a 3-layer stack of WS2 in AbA BcB CaC stacking, sites lettered from the bottom, anions in capitals by HSE06 on r2SCAN+rVV10 geometries (remark: not checked against measurements) → valence band edge Ev at the zone centre relative to the vacuum above the top surface -5.649 eV, VBM weight on layer 1 from the bottom 17 %, VBM weight on layer 2 from the bottom 57 %, VBM weight on layer 3 from the bottom 26 %, conduction band minimum at K relative to the top vacuum level -3.900 eV, share of the CBM partial charge density in layer 1 from the bottom 100 %
a 6-layer stack of H-MoTe2 in AbA BcB AbA BcB AbA BcB stacking, sites lettered from the bottom, anions in capitals by optB86b-vdW (remark: not checked against measurements) → E_VBM − E_vac (top side) -4.982 eV, vacuum-aligned CBM (top-side vacuum reference) -4.153 eV